bixbyite In2O3, substitutional iridium on the indium site, charge +3, spin 3/2, on the In site with 6 O at a mean 2.18 Å, about S6 symmetry, nucleus: In with 6 O at 2.12 to 2.26 Å, 6.12 Å from the atom with the most spin, mean of 6 alike / PBEsol on HSE06 geometries / ¹¹⁵In nuclear quadrupole coupling constant 102 MHz / ∫(ρ↑ − ρ↓) dV over the atom's Voronoi cell 0.000 electrons